## GaAlSbBi, (11-20) thin film, about 9 Å thick, orientation given in the ordered crystal's axes, with arsenic in place of the outermost bismuth
DFT-PBE results
ionization potential (IP): 4.70 eV